Calculated properties

According to band alignment (HSE06, as a correction to r2SCAN), the (0 0 1) face of layered perovskite Sr₂TiO₄ has a HSE06 electron injection barrier from cubic SiC of 3.12 eV, a HSE06 valence band offset (hole barrier) from cubic SiC of -1.83 eV and a lowest carrier injection barrier from cubic-phase SiC calculated with HSE06 for the lowest-energy facet of -1.83 eV.
At the r2SCANh level, In₈SnSi₇O₂₈ (Cm) shows a calculated energy gap of 4.22 eV.
At the r2SCAN+rVV10 level, beta-Li2TiO3 (C2/c) shows a ΔEf of -2.93 eV per atom. Measurements on it find a formation enthalpy of -1670.7 kJ/mol (298.15 K).
At the DFT-r2SCAN level, Ca₃Ga₃Al (C2/m) shows a magnetic moment per atom of 0.00 μB per atom.
According to HSEsol, In₃₁AsSe₃₂S₁₆ (Cm) has a calculated energy gap of 1.90 eV.
At the DFT-HSE06 level, LaAlGe2O7 (P21/c) shows a calculated energy gap of 5.34 eV.
At the r2SCAN+rVV10 level, CaAu (Cmcm) shows a mass per unit volume of 7.95 g/cc, an E_hull (compound itself excluded from the hull) of -41 meV/atom, a crystal binding energy relative to isolated atoms of 3.82 eV per atom and an electronic DOS g(EF) of 0.63 per eV per atom.
At the DFT-r2SCAN level, TiSn₁₅H₆₄ (P1) shows an electronic contribution to the dielectric constant from r2SCAN of 2.81.
According to DFT-r2SCAN, Ce₄Sb₃ (I4̄3d) has a volume per atom of 31.9 Å^3/atom.
According to DFT-HSE06, beta-Bi₂Ti₄O₁₁ (remark: without LO-TO splitting) has a highest phonon wavenumber at q = 0 (without LO–TO splitting) of 918 cm-1.
According to DFT-PBEsol, Ta2NiRh5 (Pbam) (compare: elements) has a V_PBEsol of 13.88 Å^3/atom and an energy of formation ΔEf (GGA-PBEsol) of -0.582 eV per atom.
At the DFT-r2SCAN level, CaBe₂P₂ (P3̄m1) shows a magnetic moment per atom of 0.00 μB per atom.
According to r2SCAN+rVV10, CuAlSnS₄ (Imma) has a ΔEf of -0.79 eV per atom.
At the DFT-r2SCAN level, the (3 1 0) face of Ti₃Si₂ (P4/mbm) shows a WF of 4.06 eV.
At the r2SCAN+rVV10 level, CsCu₃O₂ (P3̄m1) (remark: no self-trapped carrier was found) shows a stabilisation energy of the self-trapped hole relative to the delocalised hole of 0.00 eV.
At the DFT-r2SCAN level, Sr2GeO4 (P21/c) shows a mass per unit volume of 4.96 g/cc, an E_hull (compound itself excluded from the hull) of -51 meV/atom and a crystal binding energy relative to isolated atoms of 5.44 eV per atom.
At the r2SCAN+rVV10 level, La5Si2Bi2 (Cmce) shows a magnetic moment per atom of 0.25 μB per atom.
According to DFT (LDA), Sc5As4Te (Immm) has a magnetic moment per atom of 0.00 μB per atom.
At the DFT-r2SCAN level, the (1 0 3) face of ThCr2Si2-type CeNi₂As₂ shows a surface formation energy of 0.72 J m⁻².
According to DFT-r2SCAN, Sc₃SnN₂ (P6₃/mmc) has a ΔEf of -1.68 eV per atom.
According to DFT-r2SCAN, Hf₂N (P4₂/mnm) has a mass per unit volume of 13.37 g/cc, a crystal binding energy relative to isolated atoms of 7.19 eV per atom and an electronic DOS g(EF) of 0.403 per eV per atom.
At the derived from HSE06, and from the study of doping limits (r2SCAN, against HSE06's band edges) level, Mg4TiN4 (Cmcm) shows an energy difference between the n-type and p-type doping limits of 1.39 eV.
According to DFT-r2SCAN, a dilute F solute in ZrTa₅C₆ (C2/m) has an E_sol(F_C) of -2.30 eV, a solution energy of F on the C site at saturation of 2.29 eV and a change in supercell volume on replacing one carbon atom with fluorine of 5.2 Å^3.
According to optB86b-vdW, BS (R3m) has a mass per unit volume of 2.60 g/cc and an E_hull (compound itself excluded from the hull) of 10 meV/atom.
According to DFT-r2SCAN, the (3 0 1) face of Ti₈Si (I4/mmm) has a WF of 4.45 eV.
At the optB86b-vdW level, LaSbOSe₂ (P4/nmm) shows a magnetic moment per atom of 0.00 μB per atom.
At the DFT-r2SCAN level, Ag₅Al₄ (P1̄) shows a magnetic moment per atom of 0.00 μB per atom.
At the DFT-r2SCAN level, Ti3Si4 (Cmcm) shows a magnetic moment per atom of 0.00 μB per atom.
At the the study of adsorption in HSE06 (starting from r2SCAN's structures) level, the (211) surface of Ta2Cu (I4/mcm) shows an oxygen adsorption energy calculated with the HSE06 hybrid functional of -2.741 eV.
At the the study of a defect (r2SCAN+rVV10, against HSE06's band edges) level, Be on Ga's site in InGa7Sb8 (F-43m) shows an E_form (mid-gap Fermi level, growth conditions favoring the defect) of 0.03 eV.
At the DFT-r2SCAN level, V_O⁰ in ZnRuO₄ (P2/c) shows a change in net spin moment caused by a single vacancy of 0.19 μ_B.
According to DFT-PBEsol, La3Ni4P4O2 (I4/mmm) has a bulk modulus B0 of 114 GPa.